Within vdW-DF-cx, trigonal Ta2CTe2 in P3m1 is found to have a density of 10.83 g/cm³, an energy above competing phases of 20 meV/atom and a states at Fermi level of 0.12 per eV per atom.

monoclinic Bi11Sc12NbO48 in C2 was studied in r2SCANh, where its volume equals 12.4 Å³/atom.

Within DD-r2SCANH with spin-orbit coupling, Sr6ScAl(BO3)6 in R-3 is found to have a computed band gap of 8.86 eV.

orthorhombic Ba2ZnP2 in Ibam was studied in r²SCAN, where its shear modulus equals 23 GPa and its Young's modulus equals 58 GPa.

monoclinic Er3PdSn3 (1 1 3) in C2/m was studied in r²SCAN, where its surface energy equals 1.07 J/m2.

tetragonal K3IrO4 in I4/mmm was studied in r²SCAN, where its shear modulus equals 22 GPa and its Young's modulus equals 56 GPa.

triclinic ordered Ca3Fe2Zr1.75Ti0.25SiO12 in P-1 was studied in r2SCAN+U, where its net moment equals 0.00 μB/atom.

hexagonal MgAu2Ga (10-11) in P6_3/mmc was studied in r2SCAN+rVV10, where its surface energy equals 1.19 J/m2.

Within r²SCAN, tetragonal W11Al4 in P4_2/mnm is found to have a volume of 15.4 Å³/atom.

Within r²SCAN, monoclinic Mn5Ga2Si in C2/m is found to have a net moment of 0.87 μB/atom.

Within r²SCAN, tetragonal Ba2As in I4/mmm is found to have an energy of formation of -1.05 eV/atom.

tetragonal TaRh4Al5 in P4/mmm was studied in r²SCAN, where its density equals 8.71 g/cm³, its energy above competing phases equals 20 meV/atom, its cohesive energy equals 5.75 eV/atom and its states at Fermi level equals 0.27 per eV per atom.